DFT results

Q: What does HSE06 on r²SCAN geometries give for an O atom (bonded to 2 Ga and 1 Zn; 2.90 Å from the defect) at an O vacancy holding one H (charge -1; as H on metal; the missing O was bonded to 2 In and 1 Zn; nearest metals Zn at 1.4 Å, Ga at 1.5 Å, In at 2.4 Å, Zn at 2.9 Å and Zn at 3.5 Å) in amorphous InGaZnO4 (cooled at 3 K/ps) (remark: such values missed their lab check; a learned potential made the glass; metals trap two of the electrons, and in HSE06 such forms are almost never as stable as charge +1)?
A: The NQCC C_Q for ¹⁷O is 4.21 MHz.